{"compound": "cubic Y2O3", "method": "optB86b-vdW", "formation energy per atom [eV/atom]": -3.79, "lab value": "formation enthalpy -1905 kJ/mol (cubic, 298 K)"}